Calculated properties

o-HfO<sub>2</sub> (Pca2<sub>1</sub>), W<sub>Hf</sub>, overall spin moment 1 μB when the defect charge is -5, 0 μB when it is -6 by DD-r²SCAN (remark: one charge is never the lowest (negative U); the same atoms are lower as another defect; an unsure charge correction; such values missed their lab check) => optical ionization energy (vertical) for electron detrapping from charge -6 1.74 eV, E<sub>em</sub> for hole capture at q = -6 (vertical, if radiative) 5.13 eV
m-ZrO<sub>2</sub>, As<sub>Zr</sub>, overall spin moment 1 μB when the defect charge is -2, 0 μB when it is -3 by HSE (remark: one charge is never the lowest (negative U); the same atoms are lower as another defect; such energies were too low in their lab check) => optical ionization energy (vertical) for electron detrapping from charge -3 1.59 eV